formula	symmetry	case	functional	remark	result
Ti3CoS6	#148	neutral cobalt antisite on the sulfur site (Co_S), 30-atom cell	r2SCAN+rVV10	doubtful: the cells may be in different spin or electronic states, so their differences needn't come from the stated change	average DOS within approximately ±0.4 eV of the Fermi level 0.441 states/eV per atom
Ti2Mo (001) surface	#139	14.1 Å film	PET-OMAD-S (machine-learned potential)	-	surface formation energy 1.41 J/m²